Compound; Symmetry; System; Method; Remark; Result
Sn3Ge3STe5; Cm, monoclinic; -; r²SCAN; -; V/N 29.7 Å³ per atom
Zr2Ti4GeAs2; Amm2, orthorhombic; +3% biaxial strain in the (001) plane; GGA-PBEsol; -; V/N 17.8 Å³ per atom
brownmillerite-type Sr2In2O5; -; +1.6% biaxial strain in the (100) plane; HSE; -; computed direct band gap 2.317 eV
CuPTe3; P42/mnm, tetragonal; -1.5% biaxial strain in the (001) plane; HSE; -; DOS near E_F (about ±0.4 eV) 0.308 states/eV per atom
C5H4O3; P21/c, monoclinic; at 6 GPa; vdW-DF2; doubtful; CBM effective mass 2.43 m0
YbRuIn2; Cmcm, orthorhombic; -; MACE-MPA-0 (machine-learned potential); -; "Hill shear modulus 23.36 GPa; VRH Young's modulus 61.14 GPa; Hill-averaged Poisson ratio 0.309; longitudinal sound speed in the polycrystalline material 2.999 km/s; aggregate shear-wave velocity V_S 1.578 km/s; Debye temperature from elastic constants 186.7 K"
InAl6As3Sb4; R3m; on the lattice of InGa6As3Sb4; HSE; -; computed band gap E_g 0.60 eV
TaNbCo3Al3; P4mm; +1% biaxial strain in the (001) plane; MS-B86bl; -; "DOS near E_F (about ±0.2 eV) 0.971 states/eV per atom; ΔE vs. the undeformed cell 1.877 meV per atom; direction-averaged in-plane stress σ_ip (positive for tension) 1.923 GPa"
NaFeSb2O6; R3, rhombohedral; on the lattice of NaFeBi2O6; HSE; -; largest local spin magnetic moment μ_spin 4.195 Bohr magnetons
CoNi2In; P4/mmm; -; PET-OMat-S (machine-learned potential); -; "c11 134.7 GPa; c12 156.1 GPa; c13 126.5 GPa; c33 179.4 GPa; c44 77.41 GPa"
Nb2Ni3Si4; P-3m1; -; r²SCAN; -; DOS near E_F (about ±0.2 eV) 0.364 states/eV per atom
Ba4Pd; Fdd2, orthorhombic; -; MACE-MPA-0 (machine-learned potential); -; "Hill shear modulus 6.41 GPa; VRH Young's modulus 16.38 GPa; Hill-averaged Poisson ratio 0.277; longitudinal sound speed in the polycrystalline material 2.284 km/s; aggregate shear-wave velocity V_S 1.268 km/s; Debye temperature from elastic constants 110.8 K"
ZnTiN2; P3m1, trigonal; -; r²SCAN; -; enthalpy of formation -1.02 eV per atom
Ga7AlTe3Se5; P3m1, trigonal; +1.5% biaxial strain in the (0001) plane; r²SCAN+D3(BJ); -; V/N 27.3 Å³ per atom
BaHSI; P63mc, hexagonal; -; r²SCAN; -; "lattice parameter along the a axis 5.260 Å; lattice constant c 11.37 Å; calculated density 3.623 g/cc; mean nearest-neighbor separation 2.303 Å"
TiMoMn4; F-43m; -; GGA-PBEsol; doubtful: the average over energy may be far from the value at the Fermi level itself, and can even change the other way; DOS near E_F (about ±0.2 eV) 1.600 states/eV per atom